W5SiN6 (P3m1, #156) by DFT (r2SCAN) → ΔE_f -0.30 eV per atom
Sr5N2SeS (Cm, #8) by SevenNet-0+D3(BJ) (machine-learned potential) → ΔE_f -1.28 eV per atom
Ir3Pb4 (R-3m, #166) by DFT (r2SCAN) → ΔE_f 0.16 eV per atom
MnFe3Ga4 (P4/mmm, #123) by DFT (PBEsol) → ΔE_f -0.13 eV per atom
Li3CrH6 (C2/m) by vdW-DF2 (remark: doubtful: it includes the strain energy of another functional's geometry) → ΔE_f -0.41 eV per atom
CaP4 (P2_1/c, #14) by vdW-DF3-opt1 → ΔE_f -0.52 eV per atom
SnPb4S2Te3 (I4mm) by SCAN (remark: doubtful: it includes the strain energy of another functional's geometry) → ΔE_f -0.41 eV per atom
SrPdH6 (R-3m) by DFT (r2SCAN) → ΔE_f -0.31 eV per atom
Sr2Ni3ZnGa4 (P-4m2, #115) by DFT (r2SCAN) → ΔE_f -0.37 eV per atom
LiSeAsS (Cm, #8) by DFT (r2SCAN) → ΔE_f -0.69 eV per atom
Mn3FePd2Ni6 (Pmm2, #25) by MACE-MPA-0 (machine-learned potential) → ΔE_f -0.08 eV per atom
Pt10SeS7 (P1, #1) by r2SCAN+rVV10 (remark: doubtful: it includes the strain energy of another functional's geometry) → ΔE_f -0.44 eV per atom
Nb2MoSe4Te2 (P3m1) by OFR2 (remark: doubtful: it includes the strain energy of another functional's geometry) → ΔE_f -0.72 eV per atom
Hf3Co2Ga3 (P-62m, #189) by PET-OMat-S (machine-learned potential) → ΔE_f -0.50 eV per atom
HfZrV6Ge4 (Amm2, #38) by PET-OMat-S (machine-learned potential) → ΔE_f -0.44 eV per atom
Ag2CdSiSe2Te2 (C2) by DFT-LDA (remark: doubtful: it includes the strain energy of another functional's geometry) → ΔE_f -0.16 eV per atom
MgLa2FeO6 (R-3, #148) by BEEF-vdW (remark: doubtful: it includes the strain energy of another functional's geometry) → ΔE_f -2.74 eV per atom
Sc2Au (I4/mmm, #139) by MS1 → ΔE_f -0.60 eV per atom
Nb4Cr (I4/m) by PET-OMat-S (machine-learned potential) → ΔE_f 0.08 eV per atom
La5Ag2Sn (I4/mcm, #140) by DFT (r2SCAN) → ΔE_f -0.40 eV per atom
Zr2CoGe2 (C2/m, #12) by DFT (PBEsol) → ΔE_f -0.83 eV per atom
Cr3Te4 (C2/m) by DFT (r2SCAN) (remark: doubtful: it includes the strain energy of another functional's geometry) → ΔE_f -0.44 eV per atom
Fe2Co2Sn (R-3m, #166) by DFT (r2SCAN) → ΔE_f -0.01 eV per atom
Mg4SnSiO8 (P3m1, #156) by DFT (PBEsol) → ΔE_f -2.46 eV per atom
In7P4As3 (R3m, #160) by DFT (r2SCAN) → ΔE_f -0.37 eV per atom
TiAg2Pt (P4/mmm, #123) by DFT (r2SCAN) (remark: doubtful: it includes the strain energy of another functional's geometry) → ΔE_f -0.17 eV per atom
Tl6AlGaPtO8 (F-43m) by hybrid DFT (HSE06) (remark: doubtful: it includes the strain energy of another functional's geometry) → ΔE_f -1.15 eV per atom
Ag2HgGeSe2Te2 (P1, #1), P1 order with 50% unlike pairs by DFT (PBEsol) → ΔE_f -0.05 eV per atom
CaPbTeO6 (P312, #149) by MACE-MPA-0 (machine-learned potential) → ΔE_f -1.67 eV per atom
La3CuSnS7 (P6_3, #173) by DFT (PBEsol) → ΔE_f -1.60 eV per atom
Hg3Cd5S7Se (P3m1, #156) by WC (remark: doubtful: it includes the strain energy of another functional's geometry) → ΔE_f -0.46 eV per atom
CaPbTe2 (P4/mmm, #123) by SG4 → ΔE_f -0.97 eV per atom